## initially clean TiN(100) with 5.6 F atoms added per nm², recoil ejection of TiF from the surface, whole TiF group kicked along the outward surface normal, 5 Ti–N bonds to the surface, group's Ti atom 1.79 Å below the topmost atom, 0.71 nm² cell, 0 K
r2SCAN molecular dynamics results
remark: not checked against measurements
estimated residual outward kinetic energy of TiF after escape, for a recoil energy of 8.993 eV: 0.74 eV
estimated residual outward kinetic energy of TiF after escape, for a recoil energy of 11.78 eV: 3.52 eV